{"formula": "Ag8Zn4In", "sg": "C2/m", "xc": "r2SCAN meta-GGA", "volume per atom [Å^3/atom]": 16.7}
{"formula": "Hg4BeSe5", "sg": "I-4", "xc": "HSE06 hybrid DFT", "calculated VBM–CBM gap [eV]": 0.62}
{"formula": "Pr12Ni6Sb", "sg": "Im-3", "xc": "r²SCAN+rVV10", "volume per atom [Å^3/atom]": 26.9}
{"formula": "Fe5Al6", "sg": "I4/mmm", "xc": "r2SCAN meta-GGA", "formation energy [eV per atom]": -0.20}